Simulation summary

Si, Pd_Si center, charge +1, spin 1/2, about C3v symmetry, nucleus: Si with 3 Si at 2.34 Å and 1 Pd at 2.40 Å, with the most spin / r2SCAN on HSE06 geometries (remark: the isotropic part lacks core polarization) / A_iso(²⁹Si): -98.8 MHz / silicon-29 dipolar hyperfine coupling constant (A∥ − A_iso)/2: -34.1 MHz
4H-SiC, (Si_C–V_C) defect complex, 4H polytype, charge +1, spin 1/2, on the quasi-cubic site of C and the quasi-cubic site of C, about C1 symmetry, nucleus: Si with 3 C at 1.84 to 1.88 Å, with the most spin / HSE06 hybrid DFT (remark: the isotropic part lacks core polarization) / A_iso(²⁹Si): -122 MHz / silicon-29 dipolar hyperfine coupling constant (A∥ − A_iso)/2: -24.3 MHz
beta-Si3N4, (P_Si–P_Si) defect complex, charge +1, spin 1/2, about C1 symmetry, nucleus: Si with 4 N at 1.72 to 1.73 Å, 2.89 Å from the atom with the most spin / PBEsol on HSE06 geometries (remark: this charge is never the stable one; the isotropic part lacks core polarization) / A_iso(²⁹Si): -79.2 MHz / silicon-29 dipolar hyperfine coupling constant (A∥ − A_iso)/2: -4.96 MHz